Q: What does PBEsol+SOC give for D019 WIr$_3$ (remark: doubtful)?
A: The DOS near E$_F$ (about ±0.2 eV) is 0.609 states/eV per atom.

Q: What does rev-vdW-DF2 give for CdSn$_2$O$_2$Cl$_2$ in C2/m?
A: The formation energy per atom is -1.3 eV atom⁻¹.

Task: estimate the HSE result for PbHg$_2$S$_3$ in P3m1 (remark: doubtful: two programs disagree under PBEsol).
Answer: mean atomic volume 29 Å³/atom

Task: estimate the PET-OMat-S (machine-learned potential) result for Y$_2$PdAg in Fm$\bar{3}$m.
Answer: formation energy per atom -0.6 eV atom⁻¹

Task: estimate the MACE-MPA-0 (machine-learned potential) result for La3YIn4 in P4/mmm.
Answer: formation energy per atom -0.5 eV atom⁻¹

Q: What does WC give for Mo$_2$CrN in P6$_3$/mmc?
A: The net magnetic moment μ is 0.3 Bohr magnetons per atom.

Task: estimate the MACE-MPA-0 (machine-learned potential) result for Au$_7$Ag$_2$In$_2$ in C2/m.
Answer: mean atomic volume 20 Å³/atom

Q: What does HSE give for Hf$_2$Mo in C2/m (remark: doubtful: it includes the strain energy of another functional's geometry)?
A: The formation energy per atom is 0.0 eV atom⁻¹.

Q: What does r²SCAN give for ordered In$_{0.75}$Al$_{0.25}$B$_2$ in P6/mmm?
A: The computed E$_{gap}$ is 0.0 eV.

Task: estimate the GGA-PBEsol result for Mg$_2$GeS$_4$ in P$\bar{3}$m1.
Answer: hole effective mass (harmonic mean over directions) 2.108 mₑ, G$_{VRH}$ 26.43 GPa, VRH Young's modulus 68.31 GPa, elastic constant C$_{11}$ 79.09 GPa and elastic constant C$_{12}$ 39.40 GPa

Q: What does HSEsol give for FeCo$_2$Ni$_9$ in P4/mmm (at 2 gigapascals)?
A: The net magnetic moment μ is 1.2 Bohr magnetons per atom.

Q: What does r²SCAN give for Na$_2$MgHgF$_6$ in R3 (100% unlike-species pairs, R3 ordering)?
A: The computed E$_{gap}$ is 3.6 eV.